{"formula": "charge-compensated Al-doped HfO2, space group Pbcn (No. 60), 12.5% cation-site doping, 3.12% of O sites vacant", "case": "clamped to the polar phase's (001) plane at -2% biaxial strain, in its own lowest orientation, one quasi-random Hf28Al4O62 cell", "xc": "HSE06 on r2SCAN+rVV10 geometries", "remark": "not checked against measurements; a more distorted form of the stress-free polar phase is lower", "offset of the highest occupied level from that of the polar Pca2_1 film, aligned at the anions [eV]": -0.34, "conduction-band-minimum shift from the polar Pca21 film's value, anion-aligned [eV]": -0.10}
{"formula": "monoclinic P21/c HfO2 with 6.25% cation-site Sc doping and 1.56% of O sites vacant for charge compensation", "case": "clamped to the polar phase's (001) plane at +1% biaxial strain, in its own lowest orientation, one quasi-random Hf30Sc2O63 cell", "xc": "HSE06 on r2SCAN+rVV10 geometries", "remark": "not checked against measurements", "offset of the highest occupied level from that of the polar Pca2_1 film, aligned at the anions [eV]": -0.04, "conduction-band-minimum shift from the polar Pca21 film's value, anion-aligned [eV]": 0.15}
{"formula": "monoclinic P21/c ZrO2 with 6.25% cation-site Ga doping and 1.56% of O sites vacant for charge compensation", "case": "clamped to the polar phase's (001) plane at -1% biaxial strain, in its own lowest orientation, one quasi-random Zr30Ga2O63 cell", "xc": "HSE06 on r2SCAN+rVV10 geometries", "remark": "not checked against measurements", "offset of the highest occupied level from that of the polar Pca2_1 film, aligned at the anions [eV]": -0.10, "conduction-band-minimum shift from the polar Pca21 film's value, anion-aligned [eV]": -0.07}
{"formula": "yttrium and tantalum co-doped Hf0.5Zr0.5O2, monoclinic P21/c polymorph, 6.25% and 6.25% of cation sites respectively", "case": "clamped to the polar phase's (001) plane at -2% biaxial strain, in its own lowest orientation, one quasi-random Hf14Zr14Y2Ta2O64 cell", "xc": "HSE06 on r2SCAN+rVV10 geometries", "remark": "not checked against measurements", "offset of the highest occupied level from that of the polar Pca2_1 film, aligned at the anions [eV]": -0.09, "conduction-band-minimum shift from the polar Pca21 film's value, anion-aligned [eV]": -0.20}
{"formula": "tetragonal (P42/nmc) Hf0.5Zr0.5O2", "case": "clamped to the polar phase's (101) plane at +1% biaxial strain, in its own lowest orientation, one quasi-random Hf16Zr16O64 cell", "xc": "HSE06 on r2SCAN+rVV10 geometries", "remark": "not checked against measurements", "offset of the highest occupied level from that of the polar Pca2_1 film, aligned at the anions [eV]": -0.23, "conduction-band-minimum shift from the polar Pca21 film's value, anion-aligned [eV]": 0.03}
{"formula": "polar Pca2₁ orthorhombic ZrO2", "case": "clamped to the polar phase's (101) plane at +1% biaxial strain, in its own lowest orientation", "xc": "HSE06 on r2SCAN+rVV10 geometries", "remark": "not checked against measurements", "offset of the highest occupied level from that of the polar Pca2_1 film, aligned at the anions [eV]": -0.01, "conduction-band-minimum shift from the polar Pca21 film's value, anion-aligned [eV]": -0.04}
{"formula": "monoclinic (P21/c) ZrO2 with N on 3.12% of the anion sites and compensating vacancies on 1.56% of the O sites", "case": "clamped to the polar phase's (111) plane at -2% biaxial strain, in its own lowest orientation, Zr32O61N2 cell", "xc": "HSE06 on r2SCAN+rVV10 geometries", "remark": "not checked against measurements; the monoclinic phase is strongly distorted", "offset of the highest occupied level from that of the polar Pca2_1 film, aligned at the anions [eV]": 0.17, "conduction-band-minimum shift from the polar Pca21 film's value, anion-aligned [eV]": 0.06}
{"formula": "antipolar o-ZrO2 (Pbca) with 6.25% In cation substitution compensated by 1.56% vacancies on the O sublattice", "case": "clamped to the polar phase's (111) plane at +2% biaxial strain, in its own lowest orientation, one quasi-random Zr30In2O63 cell", "xc": "HSE06 on r2SCAN+rVV10 geometries", "remark": "not checked against measurements", "offset of the highest occupied level from that of the polar Pca2_1 film, aligned at the anions [eV]": -0.05, "conduction-band-minimum shift from the polar Pca21 film's value, anion-aligned [eV]": -0.05}
{"formula": "polar orthorhombic (Pca21) HfO2 with Er on 6.25% of the cation sites and compensating vacancies on 1.56% of the O sites", "case": "clamped to the polar phase's (001) plane at +2% biaxial strain, in its own lowest orientation, one quasi-random Hf30Er2O63 cell", "xc": "HSE06 on r2SCAN+rVV10 geometries", "remark": "not checked against measurements; 4f levels left out", "offset of the highest occupied level from that of the polar Pca2_1 film, aligned at the anions [eV]": -0.02, "conduction-band-minimum shift from the polar Pca21 film's value, anion-aligned [eV]": 0.04}
{"formula": "monoclinic P21/c HfO2 with 6.25% cation-site Mg doping and 3.12% of O sites vacant for charge compensation", "case": "clamped to the polar phase's (001) plane at -2% biaxial strain, in its own lowest orientation, one quasi-random Hf30Mg2O62 cell", "xc": "HSE06 on r2SCAN+rVV10 geometries", "remark": "not checked against measurements", "offset of the highest occupied level from that of the polar Pca2_1 film, aligned at the anions [eV]": -0.12, "conduction-band-minimum shift from the polar Pca21 film's value, anion-aligned [eV]": -0.13}
{"formula": "monoclinic (P21/c) HfO2 with Y on 6.25% of the cation sites and compensating vacancies on 1.56% of the O sites", "case": "clamped to the polar phase's (001) plane at -1% biaxial strain, in its own lowest orientation, one quasi-random Hf30Y2O63 cell", "xc": "HSE06 on r2SCAN+rVV10 geometries", "remark": "not checked against measurements", "offset of the highest occupied level from that of the polar Pca2_1 film, aligned at the anions [eV]": -0.09, "conduction-band-minimum shift from the polar Pca21 film's value, anion-aligned [eV]": 0.12}
{"formula": "Pca2₁ Hf0.5Zr0.5O2 with 12.5% Y on cation sites, compensated by vacancies on 3.12% of O sites", "case": "clamped to the polar phase's (001) plane at 0% biaxial strain, in its own lowest orientation, one quasi-random Hf14Zr14Y4O62 cell", "xc": "HSE06 on r2SCAN+rVV10 geometries", "remark": "not checked against measurements", "offset of the highest occupied level from that of the polar Pca2_1 film, aligned at the anions [eV]": 0.00, "conduction-band-minimum shift from the polar Pca21 film's value, anion-aligned [eV]": 0.00}
{"formula": "polar orthorhombic (Pca21) Hf0.5Zr0.5O2 with Sn on 6.25% of the cation sites", "case": "clamped to the polar phase's (001) plane at -2% biaxial strain, in its own lowest orientation, one quasi-random Hf15Zr15Sn2O64 cell", "xc": "HSE06 on r2SCAN+rVV10 geometries", "remark": "not checked against measurements", "offset of the highest occupied level from that of the polar Pca2_1 film, aligned at the anions [eV]": -0.04, "conduction-band-minimum shift from the polar Pca21 film's value, anion-aligned [eV]": -0.13}